| Compound | Symmetry | Case | Functional | Remark | ⁷³Ge isotropic HF parameter a [MHz] | b(⁷³Ge) (hyperfine tensor with A∥ = a + 2b) [MHz] |
|---|---|---|---|---|---|---|
| diamond-cubic Ge | Fd-3m | interstitial Ge, at the measured lattice, charge +1, spin 1/2, about Cs symmetry, nucleus: Ge with 4 Ge at 2.41 to 2.45 Å, 2.41 Å from the atom with the most spin | r²SCAN on HSE06 geometries | this charge is never the stable one; the isotropic part lacks core polarization | -18.3 | -2.69 |
| beta-silicon nitride | - | germanium-for-silicon substitution paired with a silicon monovacancy, charge -1, spin 1/2, about C1 symmetry, nucleus: Ge with 4 N at 1.80 to 1.87 Å, part of the defect, 3.73 Å from the atom with the most spin | PBEsol on HSE06 geometries | the isotropic part lacks core polarization | 0.01 | -0.04 |
| argutite (germanium dioxide) | - | germanium monovacancy, charge -3, spin 1/2, about C1 symmetry, nucleus: Ge with 6 O at 1.74 to 1.97 Å, 1.91 Å from the atom with the most spin | r²SCAN on HSE06 geometries | the isotropic part lacks core polarization | 10.7 | 0.34 |
| diamond cubic silicon | Fd-3m, cubic | substitutional germanium impurity paired with carbon in an interstitial position, charge +1, spin 1/2, about Cs symmetry, nucleus: Ge with 4 Si at 2.41 to 2.50 Å, part of the defect, 3.81 Å from the atom with the most spin | PBEsol on HSE06 geometries | sensitive to the k-mesh; the isotropic part lacks core polarization | 0.95 | 0.04 |
| zinc-blende SiGe | F-43m, cubic | germanium monovacancy, an ordered alloy, charge -2, spin 1, about D2d symmetry, nucleus: Ge with 4 Si at 2.40 to 2.42 Å, 6.37 Å from the atom with the most spin, mean of 4 alike | r²SCAN on HSE06 geometries | a lower, rearranged state exists; the state is in doubt; the isotropic part lacks core polarization | -2.35 | -0.46 |
| bixbyite indium oxide | - | germanium-for-indium substitution paired with fluorine in an interstitial position, charge +1, spin 1/2, on the In site with 6 O at a mean 2.18 Å, about C1 symmetry, nucleus: Ge with 6 O at 1.86 to 2.00 Å, part of the defect, 1.89 Å from the atom with the most spin | HSE06 hybrid DFT | a lower, rearranged state exists; the isotropic part lacks core polarization | 15.1 | 0.41 |
| wurtzite gallium nitride | P63mc, hexagonal | germanium-for-nitrogen substitution, charge +2, spin 3/2, about C3v symmetry, nucleus: Ge with 4 Ga at 2.39 to 2.41 Å, part of the defect and with the most spin | HSE06 hybrid DFT | the isotropic part lacks core polarization | 18.4 | -0.14 |
| wurtzite AlN | P63mc | Ge on Al's site, charge 0, spin 1/2, about Cs symmetry, nucleus: Ge with 4 N at 1.97 to 2.00 Å, part of the defect and with the most spin | r²SCAN on HSE06 geometries | this charge is never the stable one; the isotropic part lacks core polarization | -582 | -7.88 |
| α-quartz SiO2 | P3221 | Ge on Si's site next to interstitial H, charge 0, spin 1/2, about C1 symmetry, nucleus: Ge with 3 O at 1.74 to 1.80 Å, part of the defect and with the most spin | DD-PBE0 on HSE06 geometries | this charge is never the stable one; the isotropic part lacks core polarization | -747 | -23.2 |
| alpha-alumina | R-3c, rhombohedral | germanium-for-aluminum substitution, charge -2, spin 1/2, about C3 symmetry, nucleus: Ge with 3 O at 2.05 Å, part of the defect and with the most spin | DD-PBE0 on HSE06 geometries | this charge is never the stable one; the isotropic part lacks core polarization | 42.8 | -44.3 |